First-principles data

Ru/a-HfO2/Ru junction with (0001)-oriented electrodes, mean line of the regular Ru atoms inside the electrode in a stack by LAK ΔSCF on r2SCAN geometries (remark: one small model of the interface; the stack has a lower, rebuilt form) → Fermi-referenced Ru 3d binding energy of the solid minus the vacuum-referenced value for RuO4 gas -15.24 eV
amorphous In-Ga-Zn oxide (In:Ga:Zn = 1:3:2), O atom (neighbours Ga at 1.85 Å (which has 4 O), Ga at 1.89 Å (4 O), Zn at 1.98 Å (4 O)), defect-free, quenched sample 1, 1 eV broadening, energy scale calibrated to ZnO's measured peak by r2SCAN with half a core hole (remark: such values missed their lab check; a learned potential made the glass) → photon energy at which the O K-edge absorption cross section first reaches 0.25 Mb 532.96 eV, absorption-weighted mean photon energy ⟨E⟩ at the O K edge from 528 to 548 eV 538.90 eV, energy position of peak 1 of 2 in the O K-edge X-ray absorption near-edge structure 535.8 eV, O K-edge XAS peak position (peak 2 of 2) 539.8 eV
reaction Rh(OAc)(g) + e⁻ → Rh⁺(g) + OAc⁻(g) + e⁻ by r2SCAN-D4//ωB97X-D3(BJ) (remark: not checked against measurements; an atom's spin-orbit lowering may be too small) → thermochemical threshold at 0 K 8.18 eV
CaRu2As2 [I4/mmm], r2SCAN-optimized geometry by HSE06 + Boltzmann transport with a constant mean free path (remark: not checked against measurements) → three-axis-averaged transverse orbital Δρ/ρ(0) at Bℓ = 100 T nm (ℓ the mean free path) 0.35 %, three-axis-averaged transverse orbital Δρ/ρ(0) at Bℓ = 1000 T nm (ℓ the mean free path) 14 %, longitudinal Lorentz-force magnetoresistance Δρ/ρ0 (three-axis mean, B × mean free path = 100 T nm) 0.14 %, longitudinal Lorentz-force magnetoresistance Δρ/ρ0 (three-axis mean, B × mean free path = 1000 T nm) 5.2 %
aluminium phosphide [F-43m], S_P at the ISF on the (111) plane, q = +1 by PBEsol on rescaled r2SCAN geometries (VASP) (remark: not checked against measurements; uncertain by about 0.005 eV from the potential step across the fault) → dopant segregation energy at the site closest to the fault plane, taken from the side of the polar fault with the lower dopant energy, negative values meaning segregation is favored 0.046 eV, minimum segregation energy over sites near the planar fault, for the side of the polar fault on which the defect has the lower energy, negative if bound to the fault 0.001 eV
the gas-phase reaction ReCp(CO)2(N2) → ReCp(CO)2 + N2 by a collision-limit estimate on PBE0-D3(BJ) (remark: not checked against measurements) → upper limit of log10 k∞ (k∞ in s⁻¹) at 200 °C -0.2, upper limit of log10 k∞ (k∞ in s⁻¹) at 300 °C 2.9, upper limit of log10 k∞ (k∞ in s⁻¹) at 400 °C 5.0
atomic H adsorbed on Al-terminated θ-CuAl2(001) by rev-vdW-DF2 → d_min(H–Al), adsorbate H to surface Al 1.61 Å
Nb + Os system (two neutral atoms in free space), lowest-energy spin-unrestricted solution found by scalar-relativistic MP2 (remark: unlike r2SCAN's) → difference between the numbers of majority- and minority-spin electrons at 0.8 Å 1, difference between the numbers of majority- and minority-spin electrons at 2 Å 3